4H-SiC (P6<sub>3</sub>mc, #186), (As<sub>Si</sub>–V<sub>C</sub>) defect complex, 4H polytype, charge +2, spin 1/2, on the hexagonal site of C and the hexagonal site of Si, about C3v symmetry, nucleus: Si with 4 C at 1.88 to 1.91 Å, 6.16 Å from the atom with the most spin, mean of 3 alike / DD-PBE0 on HSE06 geometries (remark: the isotropic part lacks core polarization) / isotropic ²⁹Si hyperfine coupling a -10.0 MHz / axial ²⁹Si hyperfine coupling b (A∥ = a + 2b) -0.96 MHz
Si, point defect Pt<sub>i</sub>, charge +1, spin 1/2, about C2h symmetry, nucleus: Si with 4 Si at 2.32 to 2.36 Å, 2.32 Å from the atom with the most spin, mean of 2 alike / PBEsol on HSE06 geometries (remark: probably depends on the cell's size; the isotropic part lacks core polarization) / isotropic ²⁹Si hyperfine coupling a 2.15 MHz / axial ²⁹Si hyperfine coupling b (A∥ = a + 2b) -0.75 MHz
β-Si3N4 (P63/m), vacancy of Si next to interstitial O, charge -3, spin 1/2, about Cs symmetry, nucleus: Si with 4 N at 1.72 to 1.75 Å, 2.47 Å from the atom with the most spin, mean of 2 alike / hybrid DFT (HSE06) (remark: the isotropic part lacks core polarization) / isotropic ²⁹Si hyperfine coupling a -2.32 MHz / axial ²⁹Si hyperfine coupling b (A∥ = a + 2b) -2.78 MHz
α-quartz SiO<sub>2</sub> (P3<sub>2</sub>21, #154), point defect C<sub>Si</sub>, charge -1, spin 1/2, about C1 symmetry, nucleus: Si with 4 O at 1.61 to 1.63 Å, 2.63 Å from the atom with the most spin / r2SCAN on HSE06 geometries (remark: this charge is never the stable one; the isotropic part lacks core polarization) / isotropic ²⁹Si hyperfine coupling a -16.2 MHz / axial ²⁹Si hyperfine coupling b (A∥ = a + 2b) -2.01 MHz